Simulation summary

HSE06 (relaxed in HSE06) predicts that F on O's site in amorphous In-Zn oxide (In:Zn = 1:3) (at an O site originally bonded to Zn at 1.99 Å, Zn at 2.02 Å, In at 2.13 Å, In at 2.30 Å, Fermi level at the conduction band minimum, against ½F2 and ½O2) (remark: a learned potential made the glass; not checked against measurements; one site in one model) has a formation energy (charge +1) of -0.64 eV and a formation energy (charge -1) of 0.80 eV.
optB88-vdW//rev-vdW-DF2 gives atomic Si adsorbed on Mo(110) precovered with 7.1 SiCl per nm² (1.12 nm² cell) (remark: the same calculation in rev-vdW-DF2 missed its lab check on clean surfaces) a formation energy (against SiH4(g) and H2(g)) of 0.30 eV and a change in adsorption energy from the clean surface (positive if weaker) of 1.35 eV.
r2SCAN+rVV10//rev-vdW-DF2 gives SiF3 adsorbed at the (011) face of IrSi with Si termination (axis convention b < a < c) (remark: the same calculation in rev-vdW-DF2 missed its lab check) a formation energy (against HF(g), SiH4(g) and H2(g)) of -5.56 eV.
HSE06 (relaxed in HSE06) gives F_O in amorphous In-Ga-Zn-O (In:Ga:Zn = 1:2:1) (O site whose first shell was Zn (1.93, 1.94, 2.01 Å) and Ga (2.02 Å), electron chemical potential at the CBM, atomic chemical potentials set by ½F2 and ½O2) (remark: a learned potential made the glass; not checked against measurements; one site in one model) a formation energy (charge +1) of -1.14 eV and a formation energy (charge -1) of 0.24 eV.
r2SCAN+rVV10//rev-vdW-DF2 gives CH3CH2CH2CH adsorbed on Si-terminated CoSi2(111) (remark: the same calculation in rev-vdW-DF2 missed its lab check) a formation energy (against CH4(g) and H2(g)) of 2.69 eV.
rev-vdW-DF2 predicts that CHOH on Ni/Si-terminated NiSi(111) (remark: this method missed its lab check) has a formation energy (against CH4(g), H2O(g) and H2(g)) of 1.21 eV.
r2SCAN+rVV10//rev-vdW-DF2 predicts that BH2/Ru(10-11) (remark: the same calculation in rev-vdW-DF2 missed its lab check) has a formation energy (against BH3(g) and H2(g)) of -2.98 eV.
r2SCAN gives molecular O2 trapped interstitially in an amorphous In/Ga/Zn oxide, In:Ga:Zn = 1:1:4 (void-edge site that at charge 0 holds end-on triplet O2, distal O not bonded to a metal, proximal O 2.30 Å from Zn, E_F at the conduction band bottom, measured against gas-phase O2) (remark: a learned potential made the glass; not checked against measurements, and a related check on crystals missed; without dispersion; one site in one model) a formation energy (charge -1) of 0.31 eV.
rev-vdW-DF2 gives Rh(cyclo[CH2CHCHCHCHCH])(MeCp) adsorbed on Rh(211) (remark: this method missed its lab check; a bond is so stretched that an adsorbate may be little more than its pieces) a formation energy (against Rh(s), CH4(g) and H2(g)) of 8.39 eV.
r2SCAN+rVV10//rev-vdW-DF2 gives Al(CH3)Cl adsorbed on Al-terminated Al3Ti(110) (remark: the same calculation in rev-vdW-DF2 missed its lab check) a formation energy (against Al(s), CH4(g), HCl(g) and H2(g)) of -1.72 eV.
DD-PBE0 gives F_O in a-InGaZnO4 (n-type limit (E_F at the CBM), chemical potentials set by ½F2 and ½O2, original first shell of the O site: Ga at 2.02 Å, In at 2.11, 2.16 and 2.29 Å) (remark: a learned potential made the glass; not checked against measurements; one site in one model) a formation energy (charge +1) of -0.61 eV and a formation energy (charge -1) of 1.53 eV.
optB88-vdW//rev-vdW-DF2 predicts that CH adsorbed on Ir(111) precovered with 5.8 O per nm² (1.03 nm² cell) (remark: the same calculation in rev-vdW-DF2 missed its lab check on clean surfaces) has a formation energy (against CH4(g) and H2(g)) of 0.96 eV and a change in adsorption energy from the clean surface (positive if weaker) of 0.47 eV.
HISS predicts that F_O in amorphous In-Ga-Zn-O (In:Ga:Zn = 3:2:1) (parent site O, CN = 3: Ga 1.84 Å, In 2.08 Å, In 2.11 Å, Fermi level: CBM, references: ½F2, ½O2) (remark: a learned potential made the glass; not checked against measurements; one site in one model) has a formation energy (charge +1) of -0.74 eV.
RPBE//rev-vdW-DF2 gives surface-bound CHCHC on (210)-oriented TiSi (silicon termination, axial lengths b < c < a) (remark: the same calculation in rev-vdW-DF2 missed its lab check) a formation energy (against CH4(g) and H2(g)) of 4.47 eV.
HSE06 predicts that an O vacancy near the interface of a HfO2 and SiO2 bilayer on Si(001), HfO2 outermost (0.1 Å into the amorphous HfO2 from interface 2, the first interface of SiO2 with HfO2, at a site bonded to 2 Hf + 1 Si, Fermi level at the VBM of Si, against O2 molecules) (remark: one site in one model; a nearby site is lower; a lower state of another sort isn't counted; not converged with the cell's size; not checked against measurements) has a formation energy (charge 0) of 5.51 eV.
HSE06 gives V_O near the a-ZrO2/a-Al2O3 interface (interface 2, depth 4.2 Å into a-Al2O3, first shell of 3 Al, Fermi energy at the a-ZrO2 VBM, molecular O2 as reference) (remark: one site in one model; not checked against measurements) a formation energy (charge +1) of 2.85 eV and a formation energy (charge 0) of 6.25 eV.
r2SCAN gives O interstitial defect in amorphous In2O3 (at a site where it rests at charge 0 as a peroxide ion, with O bonded to In at 2.16 Å, In at 2.22 Å, and O bonded to In at 2.11 Å, In at 2.33 Å, In at 2.53 Å, Fermi level at the conduction band minimum, against ½O2) (remark: a learned potential made the glass; not checked against measurements, and a related check on crystals missed; a single hole may be bound too weakly; one site in one model) a formation energy (charge -1) of 0.54 eV.
r2SCAN predicts that fluorine interstitial (F_i) in amorphous In-Zn oxide with In:Zn = 5:1 (fluoride site in the -1 state, F bound to 2 In (2.14, 2.21 Å), E_F at the CB edge, ref. ½F2) (remark: a learned potential made the glass; not checked against measurements; one site in one model) has a formation energy (charge -1) of -2.91 eV.
r2SCAN gives extra H atom at an interstitial site near the amorphous HfO2/amorphous In3GaZn2O8 interface (site in a-HfO2 at 6.2 Å from interface no. 2, bound to 1 O in the +1 state and to 3 Hf in the -1 state, Fermi energy at the a-In3GaZn2O8 valence band edge, vs. H2 molecules) (remark: one site in one model; the H stays a proton, with its electrons on the stack's own atoms; a charge may be bound only by the small cell; not checked against measurements) a formation energy (charge 0) of 2.62 eV.
rev-vdW-DF2 predicts that Al(C2H5)Cl on Al/Ir-terminated IrAl(110) (remark: this method missed its lab check) has a formation energy (against Al(s), CH4(g), HCl(g) and H2(g)) of -1.71 eV.
r2SCAN+rVV10//rev-vdW-DF2 predicts that a CH2 adsorbate on γ-phase TiAl(110) with Al termination (remark: the same calculation in rev-vdW-DF2 missed its lab check; the slab's lower magnetic state isn't used) has a formation energy (against CH4(g) and H2(g)) of 0.53 eV.
r2SCAN+rVV10//rev-vdW-DF2 predicts that W(CH3)Cl5/W(110) (remark: the same calculation in rev-vdW-DF2 missed its lab check; some starts fell apart, so it may be short-lived) has a formation energy (against W(s), CH4(g), HCl(g) and H2(g)) of -3.77 eV.
HISS gives F_O in amorphous In-Ga-Zn-O (In:Ga:Zn = 4:2:3) (on the site of the oxygen atom that had bonds of 1.80, 1.89 and 2.14 Å to Ga, Zn and In, E_F at the bottom of the conduction band, with respect to ½F2 and ½O2) (remark: a learned potential made the glass; not checked against measurements; one site in one model) a formation energy (charge +1) of -0.24 eV.
RPBE//rev-vdW-DF2 gives CH2C(C)CHCHC adsorbed on Sc/Si-terminated ScSi(010) (axes c < a < b) (remark: the same calculation in rev-vdW-DF2 missed its lab check) a formation energy (against CH4(g) and H2(g)) of 8.58 eV.
HSE06 gives oxygen interstitial (O_i) in amorphous In-Ga oxide with In:Ga = 2:1 (site of a peroxide dumbbell at defect charge 0, one O lying 1.98 Å from Ga and 2.26 Å from In, its partner 2.22 and 2.24 Å from two In atoms, Fermi level at E_C, half of one O2 molecule as reference) (remark: a learned potential made the glass; not checked against measurements, and a related check on crystals missed; one site in one model) a formation energy (charge 0) of 0.96 eV and a formation energy (charge -2) of -0.53 eV.
optB88-vdW//rev-vdW-DF2 predicts that the cyclo-CH(O)CHCHCHCH adsorption structure on Ni(111) (remark: the same calculation in rev-vdW-DF2 missed its lab check) has a formation energy (against H2O(g), CH4(g) and H2(g)) of 5.19 eV.
optB88-vdW//rev-vdW-DF2 predicts that SiHCl2 adsorbed on Si-terminated hexagonal MoSi2(10-11) (remark: the same calculation in rev-vdW-DF2 missed its lab check; some starts fell apart, so it may be short-lived) has a formation energy (against HCl(g), SiH4(g) and H2(g)) of -2.32 eV.
rev-vdW-DF2 predicts that atomic P adsorbed on Mo/N-terminated β-Mo2N(001) (remark: this method missed its lab check) has a formation energy (against PH3(g) and H2(g)) of -2.51 eV.
DD-PBE0 gives F_O in amorphous In-Ga-Zn-O (In:Ga:Zn = 10:1:1) (O site whose first shell was In at 2.11, 2.18, 2.20 and 2.44 Å, electron chemical potential at the CBM, atomic chemical potentials set by ½F2 and ½O2) (remark: a learned potential made the glass; not checked against measurements; one site in one model) a formation energy (charge +1) of -1.40 eV.
r2SCAN gives one N atom replacing one O atom in amorphous In-Ga oxide (In:Ga atomic ratio 1:2) (O site, pre-defect bonds to Ga of 1.86/1.87/2.06 Å, E_F = E_C, vs. ½N2 and ½O2) (remark: a learned potential made the glass; not checked against measurements, and a related check on crystals missed; a single hole may be bound too weakly; one site in one model) a formation energy (charge 0) of 4.61 eV.
r2SCAN+rVV10//rev-vdW-DF2 predicts that Al(Me-amd)Cl adsorbed on Al-terminated RuAl(100) (Me-amd: N,N'-dimethylacetamidinate) (remark: the same calculation in rev-vdW-DF2 missed its lab check) has a formation energy (against Al(s), CH4(g), NH3(g), HCl(g) and H2(g)) of 1.63 eV.
HSE06 predicts that a Si vacancy near the SiO2/Si0.75Ge0.25(001) interface (Si0.75Ge0.25 strained to Si) (8.9 Å into the Si0.75Ge0.25 from interface 2, at a site bonded to 1 Ge + 3 Si, Fermi level at the VBM of Si0.75Ge0.25, against Si) (remark: one site in one model; a nearby site is lower; a lower state of another sort isn't counted; not converged with the cell's size; not checked against measurements) has a formation energy (charge -1) of 4.24 eV and a formation energy (charge -2) of 4.83 eV.